DFT results

compound, space group, system, method, remark, result
Th2Cd3Sn3, "Pmmm, orthorhombic", -, r²SCAN, -, D(EF) 0.56 per eV per atom
ordered CoAs0.5P0.5, "P21/m, monoclinic", -, r²SCAN, "metallic, and in good metals electrons carry most of the heat", Pugh ratio (K/G) 1.80; longitudinal elastic wave velocity (vl) 6.38 km/s; transverse elastic wave velocity vt 3.60 km/s; mean sound velocity vm 4.01 km/s; Debye temperature θD 517 K; κ_min 1.4 W/m·K
La3PtIn, P21/m, -, r²SCAN, -, La 5d PDOS at EF (states/eV/La atom) 1.24; La 4f PDOS at EF (states/eV/La atom) 0.13; Pt 5d PDOS at EF (states/eV/Pt atom) 0.11; In 5s PDOS at EF (states/eV/In atom) 0.034; In 5p PDOS at EF (states/eV/In atom) 0.38
YMn5Al7, "Cm, monoclinic", -, r²SCAN, -, elastic constant C46 -3.3 GPa
Ca3Ag2F8, P2/m, -, r²SCAN, -, electric field gradient Vzz at Ag -8.46 ×10²¹ V/m²; ηQ(Ag) 0.65
Li2AcPuSe4, "P2/m, monoclinic", -, r²SCAN+rVV10, -, minimum Li–Se interatomic distance 2.85 Å; minimum Pu–Se interatomic distance 2.94 Å; minimum Ac–Se interatomic distance 3.06 Å
TiFePt3, "C2/c, monoclinic", -, r²SCAN, -, saturation magnetization 0.53 T; spin polarization of the density of states at the Fermi level -21 %
Sn4BiSb, "Pmmm, orthorhombic", 119Sn Mössbauer spectroscopy, r²SCAN+rVV10, -, average Mössbauer isomer shift (IS) referenced to CaSnO3 or SnO2 2.65 mm/s
TiCu2Zn3, P63/mmc, -, r²SCAN, -, electric field gradient Vzz at Ti -4.03 ×10²¹ V/m²; ηQ(Ti) 0.00; abs(CQ) for Ti 24.1 MHz; highest Ti NQR frequency 5.16 MHz; electric field gradient Vzz at Cu 1.67 ×10²¹ V/m²; ηQ(Cu) 0.00
Fr2AuAs, "Cmcm, orthorhombic", -, r²SCAN+SOC, -, SOC-induced valence-band spin splitting 0.00 meV; valence-band linear Rashba/Dresselhaus spin-splitting coefficient 0.00 eV Å; SOC-induced conduction-band spin splitting 0.00 meV; conduction-band spin-splitting constant α 0.00 eV Å
ZrRhPdAl, "F-43m, cubic", -, r²SCAN, -, reflectivity (450 nm) 42 %; reflectivity (550 nm) 39 %; reflectivity (633 nm) 38 %; reflectivity (650 nm) 39 %
K3Ba2NpO6, "C2/m, monoclinic", -, r²SCAN, -, electron effective mass mn* (density of states) 7.9 m_0; effective density of states in the conduction band at room temperature 5.6e+20 cm⁻³; separation between the lowest conduction band and the next one of the same spin 0.00 eV; ΔE from CBM to opposite-spin CBM 0.48 eV; mh 25 m_0; effective hole mass for density of states calculations 11 m_0
Tl2S, "P31m, trigonal", -, r²SCAN+rVV10, -, avg. Bader charge (Tl) 0.48 e; avg. Bader charge (S) -0.96 e
Mg4NiAg, "P4/mmm, tetragonal", -, r²SCAN, -, Re(ε) at 633 nm -8.8; imaginary part of the dielectric function at 633 nm 27
RbScSe2, "P63/mmc, hexagonal", -, HSE06, -, computed band gap 2.33 eV
La4NiAu, P21/m, -, r²SCAN, -, bulk elastic modulus 36 GPa